Calculated properties

With HSE06 ΔSCF on r2SCAN+rVV10 geometries, we obtain for an N atom (in C11H24HfN3; bonded to 2 C and Hf; accepting an H bond from O) of reacted HfCp(NMe2)3 (turned into C11H24HfN3 (with H from the slab, on Hf and O)) on surface-hydroxylated m-HfO<sub>2</sub>(001) (7.6 OH_br/nm²) (adsorbate coverage of 0.95 per nm²) (remark: its lab check passed, but had no case like this; other products may be lower) a N 1s binding energy (referenced to the vacuum level of the adsorbate-free surface, calibrated to one measured line) of 403.46 eV.
Calculations on gaseous NbPhF4 (name: tetrafluoro(phenyl)niobium) with binary-encounter-Bethe (BEB) theory on Hartree-Fock orbitals with an ωB97M-V threshold (remark: not checked against measurements) yield an electron-impact ionisation rate coefficient for Maxwellian electrons at kT = 2 eV of 3.1e-16 m³/s, an electron-impact ionisation rate coefficient for Maxwellian electrons at kT = 3 eV of 2.5e-15 m³/s, an electron-impact ionisation rate coefficient for Maxwellian electrons at kT = 5 eV of 1.7e-14 m³/s and an electron-impact ionisation rate coefficient for Maxwellian electrons at kT = 10 eV of 1e-13 m³/s.
With HSE06 hybrid DFT, we obtain for a dangling bond on a Ge atom back-bonded to three Ge atoms, with F added, near the interface between SiO<sub>2</sub> and Ge(001) (z = 1.0 Å into Ge, with z = 0 at interface 2) (remark: one site in one model) a net spin moment, q = 0 of 0.00 Bohr magnetons, a closest-neighbor bond length of the F atom, to Ge, charge state 0 of 1.732 Å and an IAO-based partial atomic charge on F at total charge 0 of -0.50 e.
Calculations on an isolated Bi adatom at the A step of stepped Cu(111) (square microfacet) with transition-state theory on RPBE with r2SCAN+rVV10's prefactor (remark: the same calculation in r2SCAN+rVV10 missed its lab check on barriers) yield a hop-over (roll-over) step-descent rate per path at 25 °C of 710 s⁻¹, a hop-over (roll-over) step-descent rate per path at 100 °C of 48000 s⁻¹, a hop-over (roll-over) step-descent rate per path at 250 °C of 5.9e+06 s⁻¹ and a hop-over (roll-over) step-descent rate per path at 400 °C of 8.4e+07 s⁻¹.